Simulation summary

According to rev-vdW-DF2, H at a subsurface interstitial site of Al-terminated Al3Ti(110) (weakest-bound H at 10.0 atoms/nm² (7/cell), most stable site at 2.15–5 Å depth, others still adsorbed) (remark: this method missed its lab check on pure metals) has an energy difference ΔE with respect to H at the surface adsorption site of 0.34 eV.
According to r2SCAN+rVV10 on rescaled rev-vdW-DF2 geometries, hydrogen interstitial in the subsurface region of W(100) (1.2 H atoms/nm², lowest-energy site 2.15–4.3 Å below the surface) (remark: the same calculation in rev-vdW-DF2 missed its lab check on pure metals) has an energy difference ΔE with respect to H at the surface adsorption site of 1.82 eV.